{"compound": "N₂ on the Ge(100)-(2×1):Cl surface, one Cl on every dimer atom", "system": "molecular adsorption, coverage 0.78 nm⁻²", "method": "r2SCAN+rVV10", "deformation energy of the surface [eV]": 0.00, "deformation energy of the adsorbate [eV]": 0.00, "interaction energy of the deformed adsorbate and surface [eV]": -0.09, "nonlocal dispersion term of the adsorption energy [eV]": -0.06, "zero-point energy change on adsorption [eV]": 0.01, "highest harmonic wavenumber of the adsorbate [cm-1]": 2426}
{"compound": "orthorhombic PdSi", "space_group": "Pnma", "system": "unsupported (010) film with a thickness of 0.69 nm, made, 4-atomic-layer-thick film", "method": "PBEsol on rescaled r2SCAN geometries", "density of states at the Fermi level [states/(eV atom)]": 0.296}
{"compound": "amorphous ZrF₄ (a-ZrF₄)", "system": "ligand transfer F* + AlCl(CH3)2 → Cl* + AlF(CH3)2, which hands Cl to a top Zr atom (originally bonded to 6 F), 1.39 nm² supercell", "method": "transition-state theory on ωB97M-V//r2SCAN+rVV10", "remark": "r2SCAN+rVV10 missed its lab check on barriers; a higher saddle may lie on the way; a lower path may exist; one site of one small amorphous model; the products lie above the transition state", "log10 of the rate constant of crossing the barrier in s⁻¹ (from the adsorbed state, 150 °C)": 7.5, "log10 of the rate constant of crossing the barrier in s⁻¹ (from the adsorbed state, 250 °C)": 8.7, "log10 of the rate constant of crossing the barrier in s⁻¹ (from the adsorbed state, 350 °C)": 9.5}
{"compound": "Ti", "space_group": "P63/mmc", "system": "free-standing 0.23 nm thick (0001) film, 1 atomic layer", "method": "PBEsol on rescaled r2SCAN geometries", "density of states at the Fermi level [states/(eV atom)]": 1.85}
{"compound": "hydroxyl-covered (0001) face of alpha-Al₂O₃ with 15.3 bridged OH groups/nm²", "system": "band of the symmetric Al-O stretch of OH bonded to two Al (one mode per cell) at the reacting site after the step O-H* + (O)2HfCl2* → (O)3HfCl* + HCl (earlier: HfCl4 binds at O-H and loses Cl as HCl, then the grafted group loses Cl as HCl to another O-H), 1.4 nm² surface cell", "method": "rev-vdW-DF2", "remark": "the product may have lower forms", "mean length of the stretching bonds [Å]": 1.831}
{"compound": "GaN(0001), with three Cl for every four top Ga atoms", "system": "etch step *GaCl2 + *N + HF(g) + HF(g) → *GaCl2-F + *N-H + HF(g), where F is shared with Ga and Ga (HF splitting its H-F bond over GaCl2 and N, with a second HF as the proton's relay), 1.05 nm² cell", "method": "ωB97M-V//r2SCAN+rVV10", "remark": "not checked against measurements; other bonds change too; the polar slab has an unscreened field; the product isn't quite the equation's", "reaction energy (from the separated reactants to the separated products) [eV]": 0.70, "reaction energy (from the separated reactants to the adsorbed products, before desorption) [eV]": 0.64}
{"compound": "initially bare GaAs(110), after adsorbing 5.9 Br per nm²", "system": "removal of one surface atom as GaBr(g), 1.35 nm² cell", "method": "rev-vdW-DF2//r2SCAN+rVV10", "remark": "not checked against measurements; a rebuilt layer, which a real surface needn't reach; an upper bound", "removal energy (at the easiest site found, with any ligands taken from the surface) [eV]": 1.91}
{"compound": "amorphous Si2N2O with 1.7 NH2, 3.4 OH and 3.4 NH per nm², after adsorbing 0.8 HF per nm²", "system": "1.18 nm² cell", "method": "r2SCAN+rVV10", "remark": "a rebuilt layer, which a real surface needn't reach; one patch of a glass that a learned potential made; the starting surface has a lower form", "number of broken back bonds in the cell": 3}
{"compound": "Zr-segregated Mo(110)/3C-SiC(111) coincidence interface, Si-terminated", "system": "one solute per 0.84 nm² of interface, lattice-matched at 6:5 surface cells with a 19.5° twist, mismatch strain of 2.3% and 0.2% taken up by SiC", "method": "RPBE", "remark": "the same calculation in r2SCAN missed its lab check; an idealized interface, with no sites tried inside the SiC; includes a transfer of charge that parted faces wouldn't have", "Rice-Wang change in the work of separation per solute atom (negative if embrittling) (solute on the SiC fracture surface) [eV]": 0.62}
{"compound": "cubic Ir", "space_group": "Fm-3m", "system": "(111) cleavage with P replacing Ir atoms at the fracture plane, 3.91 P atoms/nm² (1 per 4 primitive surface cells), charge-neutral supercell, cleaved between atomic layers 2.22 Å apart, P on the relaxed cleavage surface", "method": "DFT (r2SCAN)", "Bader charge of P [e]": 0.24, "shortest P-Ir distance [Å]": 2.32, "height of P above the outermost host atom [Å]": 0.10}
{"compound": "a-Ga-Zn-O (cation ratio Ga:Zn = 5:1)", "system": "O atom (bonded to 3 Ga; 3.85 Å from the defect) at interstitial H (charge -1; as a hydroxyl; nearest metals Ga at 2.3 Å, Ga at 2.6 Å, Ga at 2.7 Å, Zn at 3.0 Å and Ga at 3.2 Å)", "method": "LAK on r2SCAN geometries", "remark": "such values missed their lab check; a learned potential made the glass; metals trap two of the electrons; includes a lasting rearrangement of the glass", "quadrupole coupling C_Q of ¹⁷O [MHz]": 4.97}
{"compound": "the reaction Zr(C2H5)Cp2Cl* → ZrCp2Cl* + C2H5* on Al-terminated D023-ZrAl3(110)", "method": "r2SCAN+rVV10//rev-vdW-DF2", "remark": "the same calculation in rev-vdW-DF2 missed its lab check", "activation barrier from the adsorbed reactant [eV]": 0.35}
{"compound": "hydroxylated (111)-oriented slab of bixbyite Y₂O₃ with 3.1 bridged OH groups per nm²", "system": "C atom (in C5HF6O2; bonded to 3 F and C; one of 2 alike) of reacted hexafluoroacetylacetone (enol) (split into C5HF6O2 (on Y) and H (on O)), θ = 0.52 nm⁻²", "method": "PBEsol ΔSCF on r2SCAN+rVV10 geometries", "remark": "not checked against measurements; other products may be lower; less sure, as electrons probably drifted into a level that the hole pulls down", "core-level C 1s binding-energy shift (relative to C bonded to 3 F and C in gaseous Hhfac, a mean over 2 such atoms) [eV]": -2.06}
{"compound": "a-Ga-Zn-O (cation ratio Ga:Zn = 1:5)", "system": "O atom (bonded to 1 Ga and 3 Zn; 3.68 Å from the defect) at interstitial H (charge +1; as a hydroxyl; nearest metals Zn at 2.4 Å, Zn at 2.5 Å, Zn at 2.5 Å, Zn at 2.6 Å and Zn at 2.8 Å)", "method": "DFT (r2SCAN)", "remark": "such values missed their lab check; a learned potential made the glass; includes a lasting rearrangement of the glass", "quadrupole coupling C_Q of ¹⁷O [MHz]": 1.74, "field-gradient asymmetry η": 0.34}
{"compound": "amorphous In-Ga-Zn oxide (In:Ga:Zn = 10:1:1)", "system": "O atom (bonded to 2 In and 1 Ga at 1.80 to 2.12 Å), defect-free, quenched sample 6", "method": "DFT (r2SCAN)", "remark": "such values missed their lab check; a learned potential made the glass", "quadrupole coupling C_Q of ¹⁷O [MHz]": 4.86, "field-gradient asymmetry η": 0.67}
{"compound": "β-phase Si₃N₄ (0001) surface functionalized with chlorine at 6.0 atoms/nm² and NH at 6.0 groups/nm²", "system": "etch step (*N)SiCl3 + HCl(g) → *NH + SiCl4(g) (HCl breaking the last Si-N back bond; once the site has reacted with 2 HCl), cell area 1.50 nm²", "method": "r2SCAN+rVV10", "remark": "includes the strain of a crowded layer", "change in the cell's outward dipole (at the transition state, from the surface before the step) [e Å]": -0.06, "change in the cell's outward dipole (after the step, with any gaseous product gone, from the surface before the step) [e Å]": 0.19}
{"compound": "NH-terminated TiN(111) (1 ML of NH on the sites of the next N layer)", "system": "surface Ti atom (bonded to 3 N, and to 2 F of the adsorbate; 1.0 Å above the adsorbate-free surface's top heavy atom) beside reacted XeF2 (split into Xe (with no bond to the surface) and 2 × F (on Ti)), θ = 1.08 nm⁻²", "method": "r2SCAN+rVV10", "remark": "an idealized termination; other products may be lower", "shortest bond length Ti-N [Å]": 1.90, "longest bond length Ti-N [Å]": 2.07, "shortest bond length Ti-F (to the adsorbate) [Å]": 1.84, "longest bond length Ti-F (to the adsorbate) [Å]": 1.85}
{"compound": "Ca-substituted Ruddlesden-Popper Sr₅Ti₄O₁₃ (4 Ca on Sr sites per 2 f.u.)", "system": "lowest-energy configuration found, zero stress, SG C2221, ideal RP-cell axes a ≤ b", "method": "PBEsol on r2SCAN+rVV10 geometries", "remark": "not checked against measurements", "mean Born effective charge of Ca along a [e]": 2.31, "mean Born effective charge of Ca along b [e]": 2.31, "mean Born effective charge of Ca along c [e]": 3.09, "mean Born effective charge of Sr along a [e]": 2.56, "mean Born effective charge of Sr along b [e]": 2.56, "mean Born effective charge of Sr along c [e]": 2.29}
{"compound": "missing nitrogen atom with 2 added hydrogen atoms near the Si(001)/Si₃N₄ interface", "system": "3.7 Å from interface 1 on the amorphous Si₃N₄ side", "method": "hybrid DFT (HSE06)", "remark": "one site in one model; one charge is only metastable; the passivant doesn't stay bonded at the defect; this method missed its lab check", "transition level above valence band of Si (+1/0) [eV]": 1.77}
{"compound": "the reaction SiH3CH3* → CH3* + SiH3* on Si-terminated PtSi(011) (axes b < a < c) precovered with 5.1 F per nm²", "system": "1.58 nm² cell", "method": "harmonic transition-state theory on optB88-vdW//rev-vdW-DF2", "remark": "the same calculation in rev-vdW-DF2 missed its lab check on clean surfaces' barriers; the surface itself rearranges; the layer rearranges into a higher form than its reference, and a lower one may exist", "log10 of the backward rate constant in s⁻¹ (300 °C, per site at unit coverages)": -5.6}
{"compound": "hexagonal TiB₂", "space_group": "P6/mmm", "system": "C interstitial (Cᵢ), a further low-energy position, C adjacent to 4 B and 2 Ti, 1.54 Å off the closest undisplaced Ti site", "method": "DFT (r2SCAN)", "shortest C-B distance [Å]": 1.66, "shortest C-Ti distance [Å]": 1.86}
{"compound": "ferroelectric SrBi₂Ta₂O₉", "system": "C-for-Bi substitution (C(Bi))", "method": "DD-RSH-CAM", "remark": "a charge may not be stable; this method missed its lab check", "transition level above valence band (+1/-1) [eV]": 4.39, "transition level below conduction band (+1/-1) [eV]": 0.04}
{"compound": "amorphous In-Zn oxide (In:Zn = 2:1)", "system": "Zn atom (bonded to 4 O; 2.73 Å from the defect) at an O vacancy (charge +2; the missing O was bonded to 2 In and 1 Zn; nearest metals Zn at 1.5 Å, In at 2.1 Å, Zn at 2.7 Å, In at 2.9 Å and Zn at 3.1 Å)", "method": "DFT (r2SCAN)", "remark": "not checked against measurements; a learned potential made the glass; without the cell's charged background, about 0.2 eV higher per unit of positive charge; with the core hole its sign may differ", "initial-state Zn 1s binding-energy shift (relative to its element's mean in the defect-free film) [eV]": -0.25, "initial-state Zn 1s binding-energy shift (relative to the same atom without the defect) [eV]": -0.21}
{"compound": "reaction CH₃OH* → CH₃* + OH* on Rh(111) precovered with 1.3 acac per nm²", "system": "1.57 nm² cell, acac: acetylacetonate", "method": "rev-vdW-DF2", "remark": "not checked against measurements", "reaction energy (each species adsorbed separately) [eV]": -0.11}
{"compound": "baddeleyite (ZrO₂)", "system": "Ag-for-Zr substitution (Ag(Zr)), charge +2, spin 1/2, about C1 symmetry, nucleus: O with 1 Ag at 2.10 Å and 3 Zr at 2.24 to 2.57 Å, 2.57 Å from the atom with the most spin", "method": "hybrid DFT (HSE06)", "remark": "a lower, rearranged state exists", "principal ¹⁷O hyperfine value (smallest in size) [MHz]": -0.74, "principal ¹⁷O hyperfine value (middle in size) [MHz]": -6.58, "principal ¹⁷O hyperfine value (largest in size) [MHz]": -35.2, "core-polarization part of the isotropic ¹⁷O hyperfine coupling [MHz]": 11.2}
{"compound": "reaction of surface-bound N₂H₄ with one iodine adatom that leaves NH₂NH and HI adsorbed on the Mo/N-terminated (001) face of beta-phase Mo₂N", "method": "harmonic transition-state theory on r2SCAN+rVV10//rev-vdW-DF2", "remark": "the same calculation in rev-vdW-DF2 missed its lab check on barriers", "log10 of the forward rate constant in s⁻¹ (200 °C, per site at unit coverages)": -8.2, "log10 of the forward rate constant in s⁻¹ (300 °C, per site at unit coverages)": -4.4, "log10 of the forward rate constant in s⁻¹ (400 °C, per site at unit coverages)": -1.8, "log10 of the backward rate constant in s⁻¹ (300 °C, per site at unit coverages)": 10.0}
{"compound": "Si at the Σ13 (510) symmetric tilt grain boundary about [001] in fcc Cu", "system": "lowest-energy site, one solute atom per 0.98 nm²", "method": "DFT (r2SCAN)", "shortest Si-Cu distance from the solute [Å]": 2.28, "Bader charge of the Si solute [e]": 0.19, "Voronoi volume of the Si solute [Å³]": 11.4}
{"compound": "Al(acac)I adsorbed on Al-terminated NiAl(100)", "system": "acac: acetylacetonate", "method": "RPBE//rev-vdW-DF2", "remark": "the same calculation in rev-vdW-DF2 missed its lab check", "formation energy (against Al(s), CH4(g), H2O(g), HI(g) and H2(g)) [eV]": 2.26}
{"compound": "GaP", "system": "Re-for-Ga substitution (Re(Ga)), lowest-energy configuration for each charge state", "method": "DD-r2SCAN", "remark": "not checked against measurements", "relaxation volume (charge 0) [Å³]": -1.5, "slope of the formation energy with tensile biaxial strain in the (001) plane (charge 0) [meV/%]": 10, "slope of the formation energy with tensile strain under uniaxial stress along [110] (charge 0) [meV/%]": 5}
{"compound": "clean NiSi(010) slab (Miller indices referred to the Pnma cell with b shortest)", "system": "Cl atom (bonded to Si, and to Ni of the surface) of intact adsorbed SiCl2, θ = 0.89 nm⁻²", "method": "RPBE ΔSCF on r2SCAN+rVV10 geometries", "remark": "its lab check passed, but had no case like this; the thin slab distorts; the surface is metastable, as it has a lower form; at best metastable, as a reacted form is lower", "core-level Cl 2p3/2 binding energy (from the Fermi level, calibrated to one measured line) [eV]": 199.22}
{"compound": "amorphous phase of In-Ga-Zn-O with 2:1:1 cation stoichiometry", "system": "O atom (bonded to 2 In, 1 Ga and 1 Zn; 3.30 Å from the defect) at an O vacancy holding two H (charge 0; as two H on metals; the missing O was bonded to 1 In, 2 Ga and 1 Zn; nearest metals Ga at 1.7 Å, Zn at 1.8 Å, In at 2.2 Å, Ga at 3.1 Å and In at 3.7 Å)", "method": "LAK on r2SCAN geometries", "remark": "such values missed their lab check; a learned potential made the glass", "quadrupole coupling C_Q of ¹⁷O [MHz]": 2.08}
{"compound": "monoclinic HfO₂", "system": "La–Ta defect pair (La(Hf)–Ta(Hf)), charge -1, spin 1/2, about C1 symmetry, nucleus: O with 1 Ta at 2.04 Å and 2 Hf at 2.08 to 2.13 Å, 2.04 Å from the atom with the most spin", "method": "PBEsol on HSE06 geometries", "remark": "the sign means little, as η is near 1", "quadrupole coupling eQVzz/h of ¹⁷O [MHz]": -1.63}